Computed values

When phosphorus substituting for oxygen in orthorhombic Ga1 La1 O1 S2 (space group Pbcm, no. 57) (substituted fraction x = 1/8) is calculated with LDA, the net spin moment of the cell is 1 μB and the largest spin moment on one atom is 0.478 μB.

When a neutral missing barium atom in tetragonal Ba2 Pd4 Sb3 Sc1 (space group P4̄m2, no. 115) (30-site supercell, all Δμ = 0 relative to the elemental phases) is calculated with vdW-DF3-opt1 (remark: doubtful: it includes the strain energy of another functional's geometry), the defect formation energy is 3.66 eV.

When N substituting for C in MgScZr2C (space group P4/mmm) (1 in 6) is calculated with HSE06, the substitution energy is -2.01 eV.

As measured, undoped BaTiO3 (P4mm) has a band gap of 3.4 eV. We ran HSE06 on zirconium substituting for titanium in tetragonal barium titanate (space group P4mm, no. 99) (substituted fraction x = 1/8) and found that its calculated widest gap near the Fermi level is 3.470 eV and its calculated gap between filled and empty levels is 3.470 eV.

We ran HSE06 on monoclinic In2 N8 Sc3 Y3 (space group Pm, no. 6) and found that its calculated widest gap near the Fermi level is 1.589 eV and its calculated gap between filled and empty levels is 1.589 eV.

In experiments on V2O3 (R-3c), the ordered moment is 1.2 μB (for V). We ran r2SCAN+D3(BJ)-ATM on corundum-type vanadium sesquioxide and found that its density of states within about 0.4 eV of the Fermi level is 0.480 states/eV per atom, its spin polarisation near the Fermi level is 98.97 % and its largest spin moment on one atom is 1.656 μB.

When a neutral silicon-on-copper antisite defect in trigonal Ca2 Cu1 Ni3 Si2 (space group P3m1, no. 156) (32-site supercell, all Δμ = 0 relative to the elemental phases) is calculated with r2SCAN (remark: doubtful), the defect formation energy is -0.43 eV.

We ran LDA on a (112̄0) slab of rhombohedral Al1 Sb1 Te1 Zn1 (space group R3m, no. 160) (slab thickness = 6.5 Å) (remark: doubtful: it includes the strain energy of another functional's geometry) and found that its surface energy is 0.63 J/m2.